| crystal | system | theory | remark | NQCC C_Q for Ga-71 [MHz] |
|---|---|---|---|---|
| amorphous InGaZnO4 (cooled at 270 K/ps) | Ga atom (bonded to 4 O; 3.91 Å from the defect) at an O vacancy holding two H (charge +2; as one H on metal and a hydroxyl; the missing O was bonded to 2 Ga and 1 Zn; nearest metals Ga at 1.8 Å, Zn at 1.9 Å, Ga at 2.4 Å, In at 2.8 Å and Zn at 3.6 Å) | HSE06 on r2SCAN geometries | such values missed their lab check; a learned potential made the glass; includes a lasting rearrangement of the glass; the sign means little, as η is near 1 | -6.7 |
| a-GaZnO (Ga:Zn = 5:1) | Ga atom (bonded to 5 O; 3.81 Å from the defect) at an O vacancy holding one H (charge -1; as H on metal; the missing O was bonded to 2 Ga and 1 Zn; nearest metals Ga at 1.2 Å, Ga at 1.8 Å, Zn at 2.5 Å, Ga at 3.3 Å and Ga at 3.3 Å) | HSE06 on r2SCAN geometries | such values missed their lab check; a learned potential made the glass; metals trap two of the electrons, and in HSE06 such forms are almost never as stable as charge +1 | -18.2 |